1. Ni5(PO4)4 (P-1), (101) surface: DFT (r2SCAN) specific surface energy 0.78 J m-2
2. Cu<sub>2</sub>InO<sub>4</sub> (I4<sub>1</sub>/a), (1 1 2) facet: DFT (r2SCAN) (remark: may be polar) specific surface energy 1.43 J m-2
3. Bi<sub>2</sub>SbTe (R-3m), (01-15) facet: r2SCAN+rVV10 specific surface energy 0.34 J m-2
4. Na<sub>2</sub>Zn<sub>3</sub> (Immm), (0 0 1) facet: DFT (r2SCAN) specific surface energy 0.33 J m-2
5. In<sub>2</sub>GeTe<sub>4</sub> (I-4), (1 1 2) facet: DFT (r2SCAN) (remark: may be polar) specific surface energy 0.22 J m-2
6. Ti<sub>2</sub>CrRh (P4/mmm), (0 0 1) facet: DFT (r2SCAN) specific surface energy 2.37 J m-2
7. MgPtIn (Pnma), (2 0 1) facet: DFT (r2SCAN) specific surface energy 1.06 J m-2
8. CuHg<sub>2</sub>BS<sub>4</sub> (I-4), (1 0 0) facet: DFT (r2SCAN) specific surface energy 0.30 J m-2
9. Ca8Mg8ZrO4(AsO4)7F8 (C2), (110) surface: DFT (r2SCAN) (remark: may be polar) specific surface energy 1.00 J m-2
10. PbPt<sub>7</sub>(SO<sub>4</sub>)<sub>8</sub> (P-1), (1 2 1) facet: DFT (r2SCAN) (remark: may be polar) specific surface energy 0.58 J m-2
11. pyrochlore Ca<sub>2</sub>Sb<sub>2</sub>O<sub>7</sub>, (3 1 1) facet: r2SCAN+rVV10 (remark: may be polar) specific surface energy 1.96 J m-2
12. La4Pb2Bi (I-42d), (301) surface: r2SCAN+rVV10 specific surface energy 0.98 J m-2